crystal & symmetry & system & method & remark & result \\
\hline
hexagonal germanium(IV) oxide & - & argon interstitial, with the pure elements as reservoirs & HSE06 hybrid DFT & a lower state may be missing; not checked against measurements & formation energy with the Fermi level at midgap 3.01 eV; lowest-formation-energy charge state at midgap 0.00 e; E$_{form}$ at the VBM (q = 0) 3.01 eV \\
rhombohedral lanthanum aluminium oxide & R-3c, rhombohedral & substitutional tantalum impurity at the aluminum site, with the pure elements as reservoirs & r²SCAN with HSE06 band edges & not checked against measurements & formation energy with the Fermi level at midgap 0.20 eV; lowest-formation-energy charge state at midgap 2 e \\
luzonite-type AlAs$_4$Ga$_3$ & - & substitutional silver impurity at the aluminum site, an ordered alloy, with the pure elements as reservoirs & rev-vdW-DF2 with HSE06 band edges & not checked against measurements & formation energy with the Fermi level at midgap 2.48 eV; lowest-formation-energy charge state at midgap -1 e \\
Ge$_4$SSe$_3$ & P-1, triclinic & titanium interstitial, an ordered alloy, with the pure elements as reservoirs & HSE06 hybrid DFT & a lower state may be missing; a hybrid suits this metal reservoir poorly; not checked against measurements & formation energy with the Fermi level at midgap 0.02 eV; lowest-formation-energy charge state at midgap 2 e; E$_{form}$ at the VBM (q = +3) -1.96 eV; E$_{form}$ at the VBM (q = +2) -1.44 eV; E$_{form}$ at the VBM (q = +1) -0.51 eV; E$_{form}$ at the VBM (q = 0) 0.45 eV \\
cubic Sc2O3 & Ia-3 & interstitial N, in the growth that favours it most, with chemical potentials relative to the elements of -1.03 eV for N & r²SCAN with HSE06 band edges & a lower state may be missing; not checked against measurements & formation energy with the Fermi level at midgap 5.34 eV \\
BiSbTe$_3$ & P2/m, monoclinic & substitutional gadolinium impurity at the bismuth site, an ordered alloy, with the pure elements as reservoirs & r²SCAN+rVV10 with HSE06 band edges & an unsure finite-size correction; the guest's 4f shell is frozen; not checked against measurements & formation energy with the Fermi level at midgap -3.28 eV; lowest-formation-energy charge state at midgap 0.00 e \\
AlInP$_2$ & P-4m2, tetragonal & substitutional lanthanum impurity at the aluminum site, with the pure elements as reservoirs & r²SCAN with HSE06 band edges & not converged with the cell's size; not checked against measurements & formation energy with the Fermi level at midgap -0.04 eV; lowest-formation-energy charge state at midgap 0.00 e \\
Al$_8$As$_7$Sb & F-43m, cubic & substitutional zirconium impurity at the aluminum site, an ordered alloy, on the 16e site with 4 As neighbours at a mean 2.48 Å, with the pure elements as reservoirs & HSE06 hybrid DFT & a hybrid suits this metal reservoir poorly; not checked against measurements & formation energy with the Fermi level at midgap 0.69 eV; lowest-formation-energy charge state at midgap 1 e; E$_{form}$ at the VBM (q = +1) -0.15 eV; E$_{form}$ at the VBM (q = 0) 0.96 eV \\